Q: What does DFT (r2SCAN) give for BeMgSe2 in Cm?
A: The refractive index for light polarized at θ = 63° from z and φ = 0° from x is 2.214, the refractive index for light polarized at θ = 27° from z and φ = 180° from x is 2.222 and the refractive index for light polarized along the b axis is 2.225.

Task: estimate the DFT (r2SCAN) result for Al2MgTe3Se in P1.
Answer: refractive index for light polarized at θ = 73° from z and φ = −82° from x 2.434, refractive index for light polarized at θ = 89° from z and φ = 9° from x 2.451 and refractive index for light polarized at θ = 17° from z and φ = 102° from x 2.487

Task: estimate the DFT (r2SCAN) result for Cd5Te4S in R3m.
Answer: ordinary index of refraction n_o (E ⊥ c) 2.696 and refractive index for light polarized along the c axis 2.706

Q: What does r²SCAN and r²SCAN+rVV10 give for Ba2GeTe2F2 in P-4m2?
A: The ordinary index of refraction n_o (E ⊥ c) is 2.682 and the refractive index for light polarized along the c axis is 2.238.

Task: estimate the DFT (r2SCAN) result for magnesium thiogallate (MgGa2S4) in I-4.
Answer: ordinary index of refraction n_o (E ⊥ c) 2.179 and refractive index for light polarized along the c axis 2.233

Task: estimate the DFT (r2SCAN) result for Zn2SiSe4 in I-42m.
Answer: ordinary index of refraction n_o (E ⊥ c) 2.466 and refractive index for light polarized along the c axis 2.497

Q: What does DFT (r2SCAN) give for GaLaSe2 in Pm?
A: The refractive index for light polarized at θ = 41° from z and φ = 0° from x is 3.260, the refractive index for light polarized at θ = 49° from z and φ = 180° from x is 3.300 and the refractive index for light polarized along the b axis is 3.676.

Task: estimate the DFT (r2SCAN) result for Sn2B2O5 in P1.
Answer: refractive index for light polarized at θ = 78° from z and φ = −163° from x 2.044, refractive index for light polarized at θ = 46° from z and φ = 96° from x 2.071 and refractive index for light polarized at θ = 46° from z and φ = −61° from x 2.097